Calculated properties

## gaseous Al(NH2)F2
ωB97X-D3(BJ) results
permanent dipole moment: 2.55 D

## monoclinic hafnium(IV) oxide (P21/c), nearest-neighbor Si_Hf–Si_Hf pair, total magnetic moment 1 μB for q = -1 and 0 μB for q = -2
DD-r2SCAN results
remark: one charge is never the lowest (negative U)
ΔQ (-1/-2): 2.24 amu^½ Å
maximum atomic displacement between charge states -1 and -2: 0.19 Å

## amorphous mixed oxide of indium, gallium and zinc in the atomic proportions 2:1:3, O atom (bonded to 2 Ga and 1 Zn; 3.08 Å from the defect) at interstitial H (charge -1; as a hydroxyl; nearest metals Zn at 2.3 Å, Zn at 2.4 Å, Ga at 2.7 Å, Zn at 2.9 Å and Ga at 3.0 Å)
DFT-r2SCAN results
remark: such values missed their lab check; a learned potential made the glass; it may ionize in a larger cell; metals trap two of the electrons, and in HSE06 such forms are almost never as stable as charge +1
¹⁷O NMR quadrupolar coupling parameter C_Q: 5.40 MHz
EFG tensor asymmetry: 0.46

## clean Si0.5Ge0.5(100)-p(2×2) with buckled dimers, surface Si atom (bonded to Si and 2 Ge, and to Cl of the adsorbate; 0.6 Å below the adsorbate-free surface's top heavy atom) beside intact adsorbed AlMe2Cl, surface coverage 0.82 nm⁻²
r2SCAN+rVV10 results
remark: one random arrangement of the alloy; at best metastable, as a reacted form is lower
internuclear distance of the silicon-silicon bond: 2.34 Å
shortest Si–Ge bond: 2.41 Å
largest bond length d(Si–Ge): 2.51 Å
substrate–adsorbate bond distance d(Si–Cl): 2.23 Å

## p(2×2) asymmetric-dimer model of clean Si(100), one impact of a neutral 50 eV Ne atom, normal incidence, impact parameter 1.79 Å to a topmost Si and 0.84 Å to a second Si 1.4 Å below the top, T = 0 K, at maximum force on the projectile
PBEsol on r2SCAN geometries results
remark: not checked against measurements; one trajectory, not a mean
E_pot relative to the resting slab plus the isolated projectile: 14.33 eV

## Ge(110), with one F on each top Ge atom, etch step (*Ge)(*GeF)GeF2 + HCl(g) → (*Ge)GeClF2 + *GeHF (HCl breaking the Ge-Ge chain bond; once the site has reacted with 1 F2), 1.36 nm² cell
transition-state theory on HSE06-D3(BJ)//r2SCAN+rVV10 with a ωB97M-V cluster correction results
remark: r2SCAN+rVV10 missed its lab check on barriers
log10 reaction rate (s⁻¹ per free site, from gas, 1 Torr, 25 °C): -19.1
log10 reaction rate (s⁻¹ per free site, from gas, 1 Torr, 250 °C): -9.4
log10 reaction rate (s⁻¹ per free site, from gas, 1 Torr, 600 °C): -4.2
log10 of the rate constant in s⁻¹ for reaction from the adsorbed state at 25 °C: -15.1
log10 of the rate constant in s⁻¹ for reaction from the adsorbed state at 250 °C: -3.1
log10 of the rate constant in s⁻¹ for reaction from the adsorbed state at 600 °C: 3.2

## thermal ALD of ZrAl3 on Al-terminated D023-ZrAl3(110) from ZrCl4, then Al(CH3)3, doses: 10 Pa for 2 s then 100 Pa for 10 s, with 5 s purges
a mean-field microkinetic model on rev-vdW-DF2 (worse than guessing on published processes) results
remark: this model missed its lab check; saturation is unsure, as dense layers rebuild the surface; no growth of ZrAl3; that may be false, as this functional puts deposition too far uphill
net Al atom uptake per ALD cycle at 100 °C: -0.0052 atoms/nm²
net Zr atom uptake per ALD cycle at 100 °C: 0.0050 atoms/nm²

## bare Ta(110), surface Ta atom (bonded to 10 Ta, and to Ge of the adsorbate; 0.1 Å above the adsorbate-free surface's top heavy atom) beside reacted GeH4 (split into GeH (on Ta) and 3 × H (on Ta)), coverage 0.81 per nm²
r2SCAN on r2SCAN+rVV10 geometries results
remark: other products may be lower
Bader effective charge of tantalum in the ground state: 0.11 e
net Bader charge of the core-ionized tantalum atom, core-hole charge included: -0.61 e

## amorphous mixed oxide of indium, gallium and zinc in the atomic proportions 1:2:1, O atom (bonded to 2 In and 1 Ga; 2.64 Å from the defect) at an O vacancy holding one H (charge +1; as H on metal; the missing O was bonded to 1 In and 2 Ga; nearest metals Ga at 1.8 Å, In at 2.3 Å, Zn at 2.8 Å, Zn at 2.8 Å and Zn at 3.1 Å)
LAK on r2SCAN geometries results
remark: such values missed their lab check; a learned potential made the glass
¹⁷O NMR quadrupolar coupling parameter C_Q: 5.81 MHz

## conversion of Al(N(CH3)2)Cl2(ad) to Al(N(CH3)2)Cl(ad) + Cl(ad) on the mixed Al/Ru termination of RuAl(110)
harmonic transition-state theory on optB88-vdW//rev-vdW-DF2 results
remark: the same calculation in rev-vdW-DF2 missed its lab check on barriers
log10(k_1/s⁻¹), forward step, T = 200 °C: 10.6
log10(k_1/s⁻¹), forward step, T = 300 °C: 11.0
log10(k_1/s⁻¹), forward step, T = 400 °C: 11.3
log10 of the reverse rate constant in s⁻¹ at 300 °C, per site at unit coverages: 12.3
common logarithm of the reaction probability per molecule striking the surface from the gas at 300 °C: 0.0

## a Ge dangling bond (backed by three Ge) near the interface of GeO2 on Ge(001), 0.9 Å into the Ge from interface 1, total charge 0, reaction: Ge• + H2O → Ge-OH + H
DFT-HSE06 results
remark: one path at one site in one model; the bonds that change differ from those named; the released atom ends up bonded, not free; an end point may not be fully relaxed; may include a change elsewhere in the stack; more than one step, with one saddle converged; not checked against measurements
transition-state energy, E_TS, with the bare neutral dangling bond and H2O in the gas phase as the energy zero: 1.75 eV

## pristine rutile GeO2(110) after substitution of 2 Br for each of 5.6 O/nm², A = 1.07 nm² per surface cell
r2SCAN+rVV10 results
remark: a rebuilt layer, which a real surface needn't reach; sensitive to the slab's thickness
average Bader charge, before surface modification, on surface Ge atoms that receive 1 added Br: 2.56 e
mean net atomic charge (Bader) after modification, surface Ge with 1 added Br neighbors: 2.27 e
initial mean bond distance to back-bonded O neighbors, intact bonds, for surface Ge that takes up 1 added Br: 1.977 Å
average backbond length to O after the modification for surface Ge bound to 1 of the added Br (intact backbonds only): 1.762 Å

## gas-phase dissociative ionization e⁻ + Ti(CH2Ph)Cl3 → Ti(CH2Ph)Cl2 + Cl⁺ + 2 e⁻
ωB97M-V//ωB97X-D3(BJ) results
remark: not checked against measurements
thermochemical threshold at 0 K: 16.70 eV

## monoclinic zirconium(IV) oxide (P21/c), Nb_Zr center, charge -1, spin 1, about C1 symmetry, nucleus: Zr with 7 O at 2.05 to 2.29 Å, 3.43 Å from the atom with the most spin
DFT-HSE06 results
remark: hardly checked against measurements for such a metal; the isotropic part lacks core polarization
⁹¹Zr anisotropic hyperfine coupling constant b (A∥ = a + 2b): 0.18 MHz

## bilayer of α-In2Se3-type Ga2Te3 (fourfold side up) on α-In2Se3-type Ga2Te3 (fourfold side down) in AbBcA CaBbC stacking, stacking sequence read from the bottom up, capital letters denote anions
rev-vdW-DF2 results
remark: not checked against measurements; rough, as the gap is nearly or fully closed; a layer's own planes slip at some shifts, so it may keep its form only by symmetry; a layer's own planes begin to slip between the stable stackings; sensitive to the choice of valence shells
ΔE vs. AbBcA BcAaB stacking: 24.32 meV per unit cell

## Ga-substituted polar orthorhombic Hf0.75Zr0.25O2 with Ga on 12.5% of cation sites and 3.12% of the O sites vacant to compensate it, fully relaxed, single Hf21Zr7Ga4O62 SQS
DFT-HSE06 results
remark: the polar phase is strongly distorted
mean static dielectric constant at fixed strain: 23.1
static dielectric tensor component ε_11 at fixed strain, with 1 along the long axis a: 19.0
static relative permittivity ε_r along the b axis at constant strain: 24.0
low-frequency dielectric constant along [001], the polar axis, at constant strain: 26.2

## amorphous GaZnO_x (Ga/Zn = 1/1), Ga atom (bonded to 4 O; 3.62 Å from the defect) at an O vacancy (charge +2; the missing O was bonded to 2 Ga and 1 Zn; nearest metals Ga at 1.7 Å, Ga at 2.0 Å, Zn at 2.3 Å, Ga at 2.6 Å and Ga at 2.7 Å)
DFT-r2SCAN results
remark: such values missed their lab check; a learned potential made the glass
⁷¹Ga quadrupole coupling constant (C_Q): -14.4 MHz
EFG tensor asymmetry: 0.34

## amorphous In-Ga-Zn oxide (In:Ga:Zn = 3:2:1), O atom (neighbours Zn at 2.04 Å (which has 4 O), Zn at 2.05 Å (3 O), In at 2.06 Å (6 O), In at 2.13 Å (6 O); 3.56 Å from the defect) at an O vacancy holding one H (charge -1; as H on metal; the missing O was bonded to 1 In, 1 Ga and 1 Zn; nearest metals In at 1.9 Å, Ga at 2.0 Å, Zn at 2.4 Å, In at 2.5 Å and Ga at 3.0 Å)
LAK ΔSCF on r2SCAN geometries results
remark: not checked against measurements; a learned potential made the glass; it may ionize in a larger cell; metals trap two of the electrons, and in HSE06 such forms are almost never as stable as charge +1; includes a lasting rearrangement of the glass; without the cell's charged background, about 0.2 eV higher per unit of positive charge
O 1s chemical shift in binding energy, referenced to the average of all O sites in the defect-free film: -0.18 eV

## O dangling bond (backed by one Si) near the interface of SiO2 on pseudomorphically strained Si0.5Ge0.5(001) lattice-matched to Si, 5.3 Å into the amorphous SiO2 from interface 1, total charge 0, reaction: O-H + H′2 → O-H′ + HH′
HISS + transition-state theory with a kT/h prefactor results
remark: one path at one site in one model; the products have a lower arrangement; the same calculation in HSE06 missed its lab check
log10 of the reverse-reaction rate per second with zero-point vibrational energy correction, 125 °C: -25.9
log10 of the reverse-reaction rate per second with zero-point vibrational energy correction, 400 °C: -9.8

## indium mononitride (InN), Y_In center, with 1 × 10²⁰ cm⁻³ of charge-neutral defects
r2SCAN + T-matrix and Boltzmann transport results
remark: this method missed its lab check
mean defect-induced phonon scattering rate at 0.5 THz: 0.019 ns⁻¹
mean defect-induced phonon scattering rate at 1 THz: 0.28 ns⁻¹
mean defect-induced phonon scattering rate at 1.5 THz: 1.3 ns⁻¹
mean defect-induced phonon scattering rate at 2 THz: 3.9 ns⁻¹
mean defect-induced phonon scattering rate at 3 THz: 7.7 ns⁻¹
mean defect-induced phonon scattering rate at 4 THz: 13 ns⁻¹

## hydroxylated α-Al2O3(0001) surface with 15.3 bridging OH groups per nm², band of the antisymmetric C-H stretch of CH3 bonded to Si (the lower in wavenumber of 2 such; 2 modes per cell) at the reacting site after the step O-H* + O-SiMe2(NMe2)* → (O)2SiMe2* + HNMe2 (earlier: SiMe2(NMe2)2 binds at O-H and loses NMe2 as HNMe2), A_cell = 1.4 nm²
r2SCAN+rVV10 results
remark: not checked against measurements; the product may have lower forms
per-cell infrared absorption intensity for light polarized normal to the surface: 11 km/mol

## cubic trimolybdenum silicide (Mo3Si) (Pm-3n), Hf diffusion by exchange with a vacancy, Mo-site species + V_Mo pair, chemical-potential range cut off by elemental precipitation or spontaneous vacancies, stability against other compounds not imposed
PBEsol on r2SCAN geometries results
remark: the same calculation in r2SCAN missed its lab check; diffusion in real samples may be far faster
E_a for diffusion, equilibrium c_v, Mo-rich: 5.40 eV
E_a for diffusion, equilibrium c_v, Si-rich: 4.91 eV

## α-cristobalite SiO2(101) slab with single (Q3) silanols at a coverage of 4.9 nm⁻², Cu atom (in C5H7CuO2; bonded to 2 O, and to O of the surface) of the adsorbed product of the step O-H* + Cu(acac)2 → O-Cu(acac)* + Hacac, surface coverage 0.61 nm⁻²
r2SCAN ΔSCF on r2SCAN+rVV10 geometries results
remark: not checked against measurements; the product may have lower forms; less sure, as electrons probably drifted into a level that the hole pulls down; about the mean of a spin-split line; less sure for a transition metal in a compound
core-level Cu 2p3/2 binding-energy shift (relative to Cu bonded to 2 O and 2 C in gaseous Cu(hfac)(vtms)): -0.30 eV
final-state (screening) part of the Cu 2p3/2 shift (relative to Cu bonded to 2 O and 2 C in gaseous Cu(hfac)(vtms)): -1.72 eV

## clean AlN(10-10) surface, reaction SiH4(g) → SiH3* + H* (dissociative adsorption; SiH3 goes to the Al atom and H to the N atom) at two top atoms that face each other across a trough (bare Al and bare N), lateral cell area of 1.23 nm²
r2SCAN+rVV10 results
q_B(reacting Al, TS): 2.42 e
q_B(reacting N, TS): -2.27 e
q_B(reacting Si, TS): 2.11 e
q_B(reacting H, TS): -0.24 e

## reaction between surface-bound AlF and H that leaves Al and HF adsorbed on a Ni2Al3(10-11) surface terminated by aluminum
rev-vdW-DF2 results
remark: a lower path, on which other bonds change too, may exist
Al-F separation at the saddle point for the dissociating bond: 2.81 Å
d_TS(F-H), forming bond: 1.11 Å
absolute value of the transition-state imaginary frequency, frozen slab: 536 cm⁻¹
net adsorbate charge at the transition state from Bader analysis: -0.43 e
ΔE_ZPE‡ for the forward reaction: -0.07 eV

## tetragonal strontium titanium trioxide (I4/mcm), nearest-neighbor H_i–v_Sr pair, charge -1, Cs symmetry, local vibrational mode: the highest of 2, mainly a stretch of O-H
RPBE at r2SCAN's lattice results
remark: the perfect host has unstable modes in r2SCAN
harm. freq.: 3675 cm⁻¹

## tetragonal copper dialuminide (CuAl2) (I4/mcm), free-standing (100) slab, 1.1 nm thick,, atomic layers: 11, termination: Al on both faces, as-cut spacing to next Al layer: 1.09 Å, adsorbate: ordered O on top face, coverage: 3.5 atoms/nm²
RPBE on rescaled r2SCAN geometries results
remark: not checked against measurements; partly reconstructed from the ideal cut
[E(slab + n O) − E(slab) − (n/2) E(O2)]/n without ZPE: -3.78 eV

## the reaction Si3H8* → SiH3SiHSiH3* + H* on Co/Si-terminated CoSi(100) precovered with 3.4 CO per nm², 1.17 nm² cell
harmonic transition-state theory on r2SCAN+rVV10//rev-vdW-DF2 results
remark: the same calculation in rev-vdW-DF2 missed its lab check on clean surfaces' barriers; it may split as it lands; the barrier may be too low, as DFT didn't follow the whole path; the slab's lower magnetic state isn't used
log10(k_1/s⁻¹), forward step, T = 200 °C: 12.1
log10(k_1/s⁻¹), forward step, T = 300 °C: 12.5
log10(k_1/s⁻¹), forward step, T = 400 °C: 12.7

## 6-atom Re nucleus on a substrate-free MoS2 monolayer with one S vacancy for every 16 top S sites, lowest-energy geometry found, no chemical reaction with the support
r2SCAN+rVV10 results
remark: this method missed its lab check; each separated part has a vacancy of its own
binding energy per atom relative to isolated adatoms (positive = bound): 0.62 eV

## 2H-tungsten(IV) selenide, nearest-neighbor P_Se–Nb_W pair, 2H polytype, at the measured lattice, charge 0, Cs symmetry, local vibrational mode: the 2nd highest of 3
DFT-PBEsol results
harm. freq.: 355 cm⁻¹

## O vacancy close to the Ge(001)/SiO2 interface, within a-SiO2, 5.3 Å beyond interface 2, first shell of 2 Si
DFT-HSE06 results
remark: one site in one model; this method missed its lab check
Fermi-contact term A_iso for Si-29, atom of highest spin density, q = +1: -1154.1 MHz

## V-substituted Si3Ge (P-4m2, 2.08% of Si atoms replaced, dopant density 7.5×10²⁰ cm⁻³), ordered alloy, charge-neutral dopants repeated periodically, Si_2Ge_2-coordinated site, cell at the pristine-host r2SCAN lattice, site symmetry mm2 (C2v), spin-orbit omitted
HSE06 on r2SCAN geometries results
remark: not checked against measurements; another form is close in energy, and other methods may prefer it
energy shift on doping of the lowest component of the split valence band maximum in the majority-spin channel: -0.246 eV
spectral weight, lowest split VBM level (majority spin): 79 %
majority-spin VB edge shift (doped − undoped), second-lowest split level: 1.283 eV
2nd-lowest E_v sublevel spectral weight (majority spin): 8 %
shift on doping of the third-lowest level into which the valence band edge splits, majority spin: 1.443 eV
percentage spectral weight of the third-lowest split VBM level, majority-spin channel: 8 %